{"compound": "bare W(100) slab", "system": "one impact of a neutral 15 eV He atom, incident along the normal, on a line that passes 1.87 Å from W at the top and 0.60 Å from W 1.5 Å below the top, slab at 0 K", "method": "r2SCAN molecular dynamics", "remark": "one trajectory, not a mean", "max. He depth relative to the highest host atom (positive below, negative above) [Å]": 0.63, "minimum projectile–W distance along the trajectory [Å]": 1.21, "maximum recoil energy E_r,max of W slab atoms [eV]": 0.64}